Computed values

* CdHg4S5 in I-4m2: r2SCAN elastic stiffness coefficient c44 22.90 GPa, Poisson's ratio νH in the Hill approximation 0.383, longitudinal wave speed cL in a polycrystal 3.385 km/s, transverse elastic wave velocity in the polycrystal 1.476 km/s, elastic Debye temperature θD 167.8 K
* Cs2AgBiBr6 in P4/mmm, no. 123, P4/mmm ordered phase, 67% dissimilar pairs: PBEsol volume 35.4 Å^3/atom
* MgSnN2 in R3m, no. 160: PW91 (remark: without LO-TO splitting) highest-frequency Γ mode without LO–TO splitting 634 cm^-1
* LaBi2FeO6 in R3, no. 146: PBEsol maximum local spin moment 3.893 Bohr magnetons
* rutile-type TaO2: MS2 N(E) within ~0.2 eV of EF 0.389 states/eV per atom
* Mo3Se5S, 2D sheet, both in-plane lattice constants changed by +1.5%: HSE06 calculated VBM–CBM gap 1.78 eV
* MgZnS2 in Cm, no. 8, under biaxial strain of +2.4% in the (001) plane, other dimensions fixed: PBEsol strain energy per atom 9.966 meV atom⁻¹, ⟨σ∥⟩ (tension positive) 3.434 GPa
* In3Ga3PAs5 in Pmm2, -0.75% uniaxial strain along [001]: r2SCAN d_max from Ga to its first coordination shell 2.491 Å, average Poisson strain 0.249 %
* TiO2(B) in C2/m, no. 12: PBE reciprocal of the direction-averaged inverse hole effective mass 3.708 m_e; vs observed: TiO2 (anatase, I41/amd): hole mass 0.8 m_e
* MgSnO3 in R32: PBEsol calculated VBM–CBM gap 2.27 eV; vs observed: MgSnO3 (phase not stated): optical gap 3.38 eV (film, direct allowed, spray-deposited from 1:1 Mg:Sn solution, annealed at 500 C, Tauc plot)
* LuScFe4O8 in C2/m, no. 12: r2SCAN (remark: not the ground state) N(E) within ~0.4 eV of EF 0.330 states/eV per atom, spin polarization near EF -100 %, maximum local spin moment 3.628 Bohr magnetons
* Mg2TiB6 in C2/m, no. 12, keeping the Mg2MnB6 lattice: PBE N(E) within ~0.2 eV of EF 0.230 states/eV per atom
* Hf2ZrGeO8 in R3m, no. 160: r2SCAN+D3(BJ) calculated Eg^dir 2.832 eV
* WTi3O8 in P2/m: PBEsol lattice constant a 4.677 Å, unit-cell parameter b 2.907 Å, c-axis lattice parameter 9.344 Å, crystallographic density Dx 5.954 g/cm3, average nearest-neighbor distance 1.941 Å, interaxial angle β in the conventional cell 90.89 degrees
* CoNiAl2 in Pm, no. 6, ε_biax = -1.6% in the (001) plane: PBEsol d_max from Co to its first coordination shell 3.032 Å, strain along the (001) plane normal 0.886 %
* Cd3Bi2S2Cl8 in C2/m, no. 12: r2SCAN+rVV10 volume 25.9 Å^3/atom